DFT results

AuO₂Tl in Cmcm
functional: DFT (r2SCAN)
formation enthalpy: -0.40 eV per atom

La6OsI10 in P-1
functional: r²SCAN+rVV10
theoretical density: 5.36 g/cc
cohesive energy of the solid: 4.37 eV per atom

Nb2Co3Si in P63/mmc
functional: DFT (r2SCAN)
maximum local magnetic moment: 0.04 μB
magnitude of the spin polarisation of the Fermi-level density of states: 8 %

Cr2O3 in R-3c
functional: PBE+U
maximum local magnetic moment: 2.43 μB
μ_0M_s: 0.00 T
energy change from FM to the most stable non-FM ordering: -27 meV per magnetic atom
experiment: ordered moment 2.8 μB (for Cr, 4.2 K)

EuRb₄Si₂Te₆ in R3
functional: DFT (PBE)
theoretical Eg (direct): 0.59 eV

KZn4P3 in R-3m
functional: LAK
formation enthalpy: -0.47 eV per atom

As₂S₅Zr in C2, without spin polarization
functional: vdW-DF-cx
atomic volume: 22.3 Å^3/atom

Y3BeI3 in P-31m
functional: DFT (r2SCAN)
formation enthalpy: -0.89 eV per atom